HSE12s run on HfSnSSe3 (Pm, No. 6) finished: calculated band gap = 0.27 eV